Computed values

Crystal, Space group, Functional, Result
C12H4O2S5, #2, r²SCAN+rVV10, ⟨q_Bader⟩(C) -0.15 e; ⟨q_Bader⟩(H) 0.12 e; ⟨q_Bader⟩(O) -1.36 e; ⟨q_Bader⟩(S) 0.82 e
CsGeKS2Se, #12, r²SCAN+rVV10, ⟨q_Bader⟩(Cs) 0.81 e; ⟨q_Bader⟩(K) 0.83 e; ⟨q_Bader⟩(Ge) 1.30 e; ⟨q_Bader⟩(Se) -0.93 e; ⟨q_Bader⟩(S) -1.01 e
Au2Nb2Pt, #71, r2SCAN meta-GGA, ⟨q_Bader⟩(Nb) 1.17 e; ⟨q_Bader⟩(Pt) -1.15 e; ⟨q_Bader⟩(Au) -0.59 e
CdPdTi, #129, r2SCAN meta-GGA, ⟨q_Bader⟩(Ti) 0.90 e; ⟨q_Bader⟩(Pd) -1.01 e; ⟨q_Bader⟩(Cd) 0.15 e
CMn2ScSi, #63, r2SCAN meta-GGA, ⟨q_Bader⟩(Sc) 1.72 e; ⟨q_Bader⟩(Mn) 0.26 e; ⟨q_Bader⟩(Si) -0.71 e; ⟨q_Bader⟩(C) -1.54 e
AgMg5Zn4, #123, r2SCAN meta-GGA, ⟨q_Bader⟩(Mg) 1.54 e; ⟨q_Bader⟩(Ag) -1.62 e; ⟨q_Bader⟩(Zn) -1.53 e
ClHg2In, #63, r²SCAN+rVV10, ⟨q_Bader⟩(Hg) -0.03 e; ⟨q_Bader⟩(In) 0.79 e; ⟨q_Bader⟩(Cl) -0.73 e
Cr2O8RbRh, #12, r2SCAN meta-GGA, ⟨q_Bader⟩(Rb) 0.92 e; ⟨q_Bader⟩(Cr) 2.17 e; ⟨q_Bader⟩(Rh) 1.65 e; ⟨q_Bader⟩(O) -0.86 e
BaHoLiTe3, #63, r²SCAN+rVV10, ⟨q_Bader⟩(Li) 0.86 e; ⟨q_Bader⟩(Ba) 1.43 e; ⟨q_Bader⟩(Ho) 1.79 e; ⟨q_Bader⟩(Te) -1.36 e
Al3CuLa2, #194, r2SCAN meta-GGA, ⟨q_Bader⟩(La) 1.02 e; ⟨q_Bader⟩(Cu) -1.03 e; ⟨q_Bader⟩(Al) -0.34 e
PdRhSe4, #10, r²SCAN+rVV10, ⟨q_Bader⟩(Pd) 0.27 e; ⟨q_Bader⟩(Rh) 0.31 e; ⟨q_Bader⟩(Se) -0.15 e
CrInSe3, #62, r²SCAN+rVV10, ⟨q_Bader⟩(In) 1.12 e; ⟨q_Bader⟩(Cr) 1.27 e; ⟨q_Bader⟩(Se) -0.80 e